Calculated properties

Crystal, Space group, Functional, Formation energy from the elements [eV atom⁻¹]
CuGa2AsS2, I-4m2, PET-MAD-S 1.6+D3(BJ) (machine-learned potential), -0.6
Mg6CdO7, I4/mmm, DFT (r2SCAN), -2.7
Sc5Au, C2/m, DFT (r2SCAN), -0.3
Y4NiCu3, P4/mmm, DFT (r2SCAN), -0.3
MgPtP, P-6m2, DFT (r2SCAN), -0.7
VRuCo2, P4/mmm, DFT (r2SCAN), 0.0
SrCaGa, P4/nmm, AM05, -0.2
ZrSn3Se8, R-3m, rVV10, -0.5